Q: What does rev-vdW-DF2 give for HCl + O → OH + Cl (all species adsorbed on Si-terminated PtSi(011), unit cell with b < a < c) (remark: the surface itself rearranges)?
A: The Cl–H distance in the transition state, breaking bond is 1.51 Å, the H-O bond length in the transition state (forming bond) is 1.29 Å, the imaginary frequency of the transition state (magnitude, rigid slab) is 739 1/cm, the net Bader charge of the adsorbate at the transition state is -1.53 e and the zero-point energy contribution to the forward activation barrier is -0.04 eV.